Calculated properties

r2SCAN+rVV10 predicts that the manganese tin telluride MnSn4Te5 in #79 (calculated at 300 K) has a 50% thermal conductivity accumulation frequency at 100 nm grain size of 44 cm⁻¹ and a 90% thermal conductivity accumulation frequency at 100 nm grain size of 98 cm⁻¹. r2SCAN meta-GGA gives the magnesium zinc sulfide MgZn3S4 in #121 (calculated at 600 K) a 50% thermal conductivity accumulation frequency at 100 nm grain size of 59 cm⁻¹ and a 90% thermal conductivity accumulation frequency at 100 nm grain size of 122 cm⁻¹. r2SCAN meta-GGA predicts that Ge3O4 in #135 (calculated at 600 K) has a 50% thermal conductivity accumulation frequency at 100 nm grain size of 61 cm⁻¹ and a 90% thermal conductivity accumulation frequency at 100 nm grain size of 296 cm⁻¹. r2SCAN meta-GGA predicts that SnGeMoO6 in #102 (calculated at 600 K) has a 50% thermal conductivity accumulation frequency at 100 nm grain size of 105 cm⁻¹ and a 90% thermal conductivity accumulation frequency at 100 nm grain size of 270 cm⁻¹.